{"formula": "amorphous SiO2 with 4.1×10¹⁴ OH/cm²", "case": "reaction O-H* + RuO4 → O-RuO3(OH)* at a full inhibitor layer of (dimethylamino)trimethylsilane (bound by SiMe3(NMe2) + H* → SiC3H9* + C2H7N; 2.8 per nm²), 1.45 nm² cell", "xc": "r²SCAN+rVV10", "remark": "one patch of a glass that a learned potential made; the slab has a lower form", "Bader charge of the reacting H atom at the transition state [e]": 0.65, "Bader charge of the reacting Ru atom at the transition state [e]": 2.43}